SiMe3(NMe2) adsorbed on bare NiSi(010), in the setting Pnma, whose b is the shortest axis, coverage 0.89 per nm², intact by rev-vdW-DF2 (remark: not checked against measurements; may include a relaxation of the slab itself; the thin slab distorts; the surface is metastable, as it has a lower form) → adsorption energy (negative if bound) -1.32 eV
InEt3 adsorbed on bare amorphous InGaZnO4, coverage 0.86 per nm², intact by rev-vdW-DF2//r2SCAN+rVV10 (remark: not checked against measurements; one small patch, and a learned potential made the glass; at best metastable, as a reacted form is lower in r2SCAN+rVV10) → adsorption energy (negative if bound) -1.66 eV
Si(nPr)Cl3 adsorbed on bare Cu2O(111), coverage 0.81 per nm², intact by r2SCAN+rVV10 (remark: not checked against measurements; at best metastable, as a reacted form is lower in r2SCAN+rVV10) → adsorption energy (negative if bound) -1.10 eV
CH3CH(CH3)NC(CH3)NC(CH3)CH3 adsorbed on Al/Ni-terminated NiAl(110) by r2SCAN+rVV10//rev-vdW-DF2 (remark: the same calculation in rev-vdW-DF2 missed its lab check) → adsorption energy (negative if bound) -1.94 eV, formation energy (against CH4(g), NH3(g) and H2(g)) 7.01 eV
BH3 adsorbed on Si(100)-(2×1), with one Cl on each dimer atom, coverage 0.85 per nm², intact by r2SCAN+rVV10 (remark: not checked against measurements; counts from the monomer, though the vapour can be largely dimers; at best metastable, as a reacted form is lower in r2SCAN+rVV10) → adsorption energy (negative if bound) -0.34 eV
SiMe3(NMe2) adsorbed on Mo(110), with half a layer of O in threefold hollows (2×1), coverage 0.89 per nm², intact by r2SCAN+rVV10 (remark: not checked against measurements) → adsorption energy (negative if bound) -0.92 eV
SiF4 on hydroxylated α-quartz SiO2(0001) with 9.7 geminal (Q2) silanols per nm², coverage 0.70 per nm², intact by RPBE-D3//r2SCAN+rVV10 (remark: the same calculation in r2SCAN+rVV10 missed its lab check) → adsorption energy (negative if bound) -0.21 eV
Si(OEt)4 adsorbed on hydroxylated monoclinic HfO2(-111), with 2.3 terminal OH, 2.3 bridging OH and 2.3 H2O per nm², coverage 0.76 per nm², intact by ωB97M-V//r2SCAN+rVV10 (remark: not checked against measurements) → adsorption energy (negative if bound) -1.49 eV
atomic H adsorbed on Ru(0001), with a full layer of H in fcc hollows, coverage 0.99 per nm² by rev-vdW-DF2 (remark: not checked against measurements) → adsorption energy (negative if bound) -2.15 eV, adsorption energy (against half a free H2 molecule) 0.28 eV
SiH4 on fluorinated α-Al2O3(0001) with 15.3 bridging F/nm², coverage 0.73 per nm², intact by ωB97M-V//r2SCAN+rVV10 (remark: not checked against measurements) → adsorption energy (negative if bound) -0.18 eV
acetylacetone (enol) adsorbed on β-Si3N4(0001) with 6.0 OH and 6.0 NH per nm², coverage 0.67 per nm², intact by ωB97M-V//r2SCAN+rVV10 (remark: not checked against measurements; the surface is metastable, as it has a lower form) → adsorption energy (negative if bound) -0.81 eV
AlCl3 adsorbed on bare β-Ga2O3(010), coverage 0.73 per nm², intact by RPBE-D3//r2SCAN+rVV10 (remark: not checked against measurements; counts from the monomer, though the vapour can be largely dimers; the surface is metastable, as it has a lower form; at best metastable, as a reacted form is lower in r2SCAN+rVV10) → adsorption energy (negative if bound) -2.76 eV